DFT results

| Formula | Symmetry | Functional | Result |
|---|---|---|---|
| BiSbSc₄Se₂ | No. 10 | DFT-r2SCAN | absorptive part of the interband relative permittivity at 3 eV 11; absorptive part of the interband relative permittivity at 5 eV 8.0 |
| Fe₃Co intermetallic | No. 51 | DFT-r2SCAN | absorptive part of the interband relative permittivity at 0.5 eV 43; absorptive part of the interband relative permittivity at 0.75 eV 29; absorptive part of the interband relative permittivity at 1 eV 24; absorptive part of the interband relative permittivity at 1.25 eV 22; absorptive part of the interband relative permittivity at 1.5 eV 20; absorptive part of the interband relative permittivity at 2 eV 19 |
| yttrium nickel silicide YNi₄Si | No. 65 | DFT-r2SCAN | absorptive part of the interband relative permittivity at 0.5 eV 99; absorptive part of the interband relative permittivity at 0.75 eV 63; absorptive part of the interband relative permittivity at 1 eV 42; absorptive part of the interband relative permittivity at 1.25 eV 33; absorptive part of the interband relative permittivity at 1.5 eV 24; absorptive part of the interband relative permittivity at 2 eV 16 |
| ZrAg₉ intermetallic | No. 12 | DFT-r2SCAN | absorptive part of the interband relative permittivity at 3 eV 8.2; absorptive part of the interband relative permittivity at 5 eV 5.4 |
| Se₃Sn₄Te | No. 6 | r²SCAN+rVV10 | absorptive part of the interband relative permittivity at 3 eV 20; absorptive part of the interband relative permittivity at 5 eV 4.3 |
| NbMoZn4 | F-43m | DFT-r2SCAN | absorptive part of the interband relative permittivity at 0.5 eV 50; absorptive part of the interband relative permittivity at 0.75 eV 31; absorptive part of the interband relative permittivity at 1 eV 30; absorptive part of the interband relative permittivity at 1.25 eV 30; absorptive part of the interband relative permittivity at 1.5 eV 29; absorptive part of the interband relative permittivity at 2 eV 27 |
| zirconium rhodium germanide Zr₄Rh₃Ge | No. 6 | DFT-r2SCAN | absorptive part of the interband relative permittivity at 3 eV 17; absorptive part of the interband relative permittivity at 5 eV 11 |
| NaRu2P2 | I4/mmm | DFT-r2SCAN | absorptive part of the interband relative permittivity at 0.5 eV 26; absorptive part of the interband relative permittivity at 0.75 eV 14; absorptive part of the interband relative permittivity at 1 eV 12; absorptive part of the interband relative permittivity at 1.25 eV 14; absorptive part of the interband relative permittivity at 1.5 eV 14; absorptive part of the interband relative permittivity at 2 eV 12 |
| Pd2InO4 | I41/a | DFT-r2SCAN | absorptive part of the interband relative permittivity at 3 eV 5.3; absorptive part of the interband relative permittivity at 5 eV 4.5 |
| SrPd₄Ag₂ intermetallic | No. 139 | DFT-r2SCAN | absorptive part of the interband relative permittivity at 0.5 eV 51; absorptive part of the interband relative permittivity at 0.75 eV 44; absorptive part of the interband relative permittivity at 1 eV 30; absorptive part of the interband relative permittivity at 1.25 eV 20; absorptive part of the interband relative permittivity at 1.5 eV 15; absorptive part of the interband relative permittivity at 2 eV 13 |
| Bi₂CNi₄ | No. 139 | DFT-r2SCAN | absorptive part of the interband relative permittivity at 0.5 eV 64; absorptive part of the interband relative permittivity at 0.75 eV 44; absorptive part of the interband relative permittivity at 1 eV 36; absorptive part of the interband relative permittivity at 1.25 eV 28; absorptive part of the interband relative permittivity at 1.5 eV 28; absorptive part of the interband relative permittivity at 2 eV 26 |
| Bi₂SbSe₄ | No. 12 | r²SCAN+rVV10 | absorptive part of the interband relative permittivity at 0.5 eV 7.7; absorptive part of the interband relative permittivity at 0.75 eV 7.9; absorptive part of the interband relative permittivity at 1 eV 12; absorptive part of the interband relative permittivity at 1.25 eV 16; absorptive part of the interband relative permittivity at 1.5 eV 14; absorptive part of the interband relative permittivity at 2 eV 16 |
| yttrium rhodium silicide YRh₂Si₂ | No. 139 | DFT-r2SCAN | absorptive part of the interband relative permittivity at 0.5 eV 43; absorptive part of the interband relative permittivity at 0.75 eV 38; absorptive part of the interband relative permittivity at 1 eV 36; absorptive part of the interband relative permittivity at 1.25 eV 24; absorptive part of the interband relative permittivity at 1.5 eV 21; absorptive part of the interband relative permittivity at 2 eV 17 |
| HfCu₂Zn₁₀ intermetallic | No. 69 | DFT-r2SCAN | absorptive part of the interband relative permittivity at 0.5 eV 78; absorptive part of the interband relative permittivity at 0.75 eV 61; absorptive part of the interband relative permittivity at 1 eV 47; absorptive part of the interband relative permittivity at 1.25 eV 33; absorptive part of the interband relative permittivity at 1.5 eV 24; absorptive part of the interband relative permittivity at 2 eV 18 |
| La₃O₄Se₃Sr | No. 38 | DFT-r2SCAN | absorptive part of the interband relative permittivity at 3 eV 0.94; absorptive part of the interband relative permittivity at 5 eV 3.4 |
| Pt2TlSn | Pmmn | DFT-r2SCAN | absorptive part of the interband relative permittivity at 3 eV 10; absorptive part of the interband relative permittivity at 5 eV 7.9 |
| ZrRhPtCu | Pmmm | DFT-r2SCAN | absorptive part of the interband relative permittivity at 3 eV 28; absorptive part of the interband relative permittivity at 5 eV 8.2 |
| MoNiPt₂ intermetallic | No. 47 | DFT-r2SCAN | absorptive part of the interband relative permittivity at 0.5 eV 47; absorptive part of the interband relative permittivity at 0.75 eV 54; absorptive part of the interband relative permittivity at 1 eV 46; absorptive part of the interband relative permittivity at 1.25 eV 48; absorptive part of the interband relative permittivity at 1.5 eV 46; absorptive part of the interband relative permittivity at 2 eV 43 |
| Pt₃AuZn₂ intermetallic | No. 123 | DFT-r2SCAN | absorptive part of the interband relative permittivity at 0.5 eV 32; absorptive part of the interband relative permittivity at 0.75 eV 19; absorptive part of the interband relative permittivity at 1 eV 17; absorptive part of the interband relative permittivity at 1.25 eV 15; absorptive part of the interband relative permittivity at 1.5 eV 14; absorptive part of the interband relative permittivity at 2 eV 18 |
| NdZn₅ intermetallic | No. 191 | DFT-r2SCAN | absorptive part of the interband relative permittivity at 3 eV 21; absorptive part of the interband relative permittivity at 5 eV 7.3 |
| nickel selenide Ni₅Se₈ | No. 216 | DFT-r2SCAN | absorptive part of the interband relative permittivity at 3 eV 8.7; absorptive part of the interband relative permittivity at 5 eV 4.4 |
| Sc₅Mg₂Ni₂Au intermetallic | No. 127 | DFT-r2SCAN | absorptive part of the interband relative permittivity at 3 eV 9.8; absorptive part of the interband relative permittivity at 5 eV 8.2 |
| SrPd intermetallic | No. 63 | DFT-r2SCAN | absorptive part of the interband relative permittivity at 0.5 eV 35; absorptive part of the interband relative permittivity at 0.75 eV 30; absorptive part of the interband relative permittivity at 1 eV 29; absorptive part of the interband relative permittivity at 1.25 eV 25; absorptive part of the interband relative permittivity at 1.5 eV 16; absorptive part of the interband relative permittivity at 2 eV 10 |
| GdMo₂Al₄ intermetallic | No. 139 | DFT-r2SCAN | absorptive part of the interband relative permittivity at 3 eV 13; absorptive part of the interband relative permittivity at 5 eV 12 |
| MgHf₂Rh₂ intermetallic | No. 127 | DFT-r2SCAN | absorptive part of the interband relative permittivity at 3 eV 13; absorptive part of the interband relative permittivity at 5 eV 11 |
| Y₃RhCu₂ intermetallic | No. 164 | DFT-r2SCAN | absorptive part of the interband relative permittivity at 0.5 eV 55; absorptive part of the interband relative permittivity at 0.75 eV 35; absorptive part of the interband relative permittivity at 1 eV 19; absorptive part of the interband relative permittivity at 1.25 eV 14; absorptive part of the interband relative permittivity at 1.5 eV 11; absorptive part of the interband relative permittivity at 2 eV 8.1 |
| Y4NiS3 | P2/c | DFT-r2SCAN | absorptive part of the interband relative permittivity at 3 eV 6.2; absorptive part of the interband relative permittivity at 5 eV 6.4 |
| scandium cobalt arsenide ScCoAs₂ | No. 129 | DFT-r2SCAN | absorptive part of the interband relative permittivity at 0.5 eV 125; absorptive part of the interband relative permittivity at 0.75 eV 73; absorptive part of the interband relative permittivity at 1 eV 37; absorptive part of the interband relative permittivity at 1.25 eV 27; absorptive part of the interband relative permittivity at 1.5 eV 24; absorptive part of the interband relative permittivity at 2 eV 16 |
| yttrium scandium silver oxide YSc₂AgO | No. 123 | DFT-r2SCAN | absorptive part of the interband relative permittivity at 3 eV 7.5; absorptive part of the interband relative permittivity at 5 eV 7.3 |
| hafnium platinum nitride Hf₄PtN₂ | No. 63 | DFT-r2SCAN | absorptive part of the interband relative permittivity at 3 eV 10; absorptive part of the interband relative permittivity at 5 eV 7.9 |
| Mg₄IrCu₂ intermetallic | No. 166 | DFT-r2SCAN | absorptive part of the interband relative permittivity at 3 eV 7.2; absorptive part of the interband relative permittivity at 5 eV 4.0 |
| magnesium rhodium antimonide Mg₃Rh₄Sb | No. 166 | DFT-r2SCAN | absorptive part of the interband relative permittivity at 0.5 eV 25; absorptive part of the interband relative permittivity at 0.75 eV 25; absorptive part of the interband relative permittivity at 1 eV 34; absorptive part of the interband relative permittivity at 1.25 eV 30; absorptive part of the interband relative permittivity at 1.5 eV 25; absorptive part of the interband relative permittivity at 2 eV 18 |